According to r2SCAN+rVV10, a near-interface V_O for SiO₂ on polar 4H-SiC faces, model 3 (0.7 Å into the amorphous SiO2 from interface 1, the Si face, (0001), of 4H-SiC against SiO2, total charge 0, reaction: among the atoms of Si-Si + H2, a step that breaks H-H and forms Si-H and Si-H) (remark: one path at one site in one model; not checked against measurements) has an energy change of the reaction (products minus reactants) of -1.94 eV.